Simulation summary

r2SCAN+U predicts that CoPtRuO6 (space group No. 163) has a mean Bader charge (Co) of 1.53 e, a mean Bader charge (Pt) of 1.76 e, a mean Bader charge (Ru) of 2.11 e and a mean Bader charge (O) of -0.90 e.
r2SCAN predicts that Ru3AuAl4 (space group No. 47) has a colour CIELAB (L*) of 74, a colour CIELAB (a*) of -1, a colour CIELAB (b*) of 0.00 and a colour CIELAB (C*) of 1.
r2SCAN gives SrFeCoP2 (space group No. 119) a formation energy of -0.8 eV/atom.
r2SCAN predicts that Rh5Zn4Ge (space group No. 123) has a mean Bader charge (Rh) of -0.48 e, a mean Bader charge (Zn) of 0.47 e and a mean Bader charge (Ge) of 0.55 e.